Calculated properties

We ran harmonic transition-state theory on rev-vdW-DF2 on scission of Si₃H₈* into SiH₃SiH₂* and SiH₃* on Si-terminated MoSi₂ (112) in its tetragonal form, precovered with 1.8 C₆H₆ per nm² (1.65 nm² cell) (remark: this method missed its lab check on clean surfaces' barriers; an adsorbed state may be short-lived; only an estimate, as no saddle converged) and found that its log10 of the backward rate constant in s⁻¹ (300 °C, per site at unit coverages) is -2.0.

We ran r²SCAN+rVV10 on the band of the bend of OH bonded to two Ir (mixed with the bend of CH bonded to two C and Ru; the higher in wavenumber of 2 such; one mode per cell) at the reacting site after the step RuCp2 → C10H9Ru* + H* (RuCp2 dissociates at a C-H bond of a ring) on (2×2)-O/Ir(111), 0.25 ML in fcc hollow sites (1.0 nm² cell) (remark: not checked against measurements; the product may have lower forms) and found that its infrared intensity (per cell, field normal to the surface) is 3.5 km/mol.